## CuCoCaSi<sub>2</sub> (I-4m2, #119)
LDA results
remark: doubtful: it includes the strain energy of another functional's geometry
ΔE<sub>f</sub>: -0.53 eV/atom

## LaFI2 (P63/mmc)
rev-vdW-DF2 results
ΔE<sub>f</sub>: -2.75 eV/atom

## MoTi<sub>3</sub>HfTe<sub>10</sub> (P3m1, #156)
r2SCAN+rVV10 results
remark: doubtful: it includes the strain energy of another functional's geometry
ΔE<sub>f</sub>: -0.69 eV/atom

## Ba3VN3 (Cmcm)
PBEsol results
ΔE<sub>f</sub>: -0.88 eV/atom

## Hf<sub>3</sub>MgN<sub>4</sub> (Pm-3m, #221)
RPA@r2SCAN results
ΔE<sub>f</sub>: -1.71 eV/atom

## HfZr3Mo2Ge4 (Amm2)
OFR2 results
remark: doubtful: it includes the strain energy of another functional's geometry
ΔE<sub>f</sub>: -0.69 eV/atom

## TiLaO<sub>3</sub> (P3m1, #156)
PBEsol results
ΔE<sub>f</sub>: -2.98 eV/atom

## NaBSe<sub>2</sub> (I-42d, #122)
PET-OMat-S (machine-learned potential) results
ΔE<sub>f</sub>: -0.49 eV/atom